Fe2CoNi in P4/mmm, (110) surface, 5.1 Å film by LDA -> density of states within about 0.2 eV of the Fermi level 1.414 states/eV per atom, spin polarisation near the Fermi level -21.61 %, largest spin moment on one atom 2.614 μB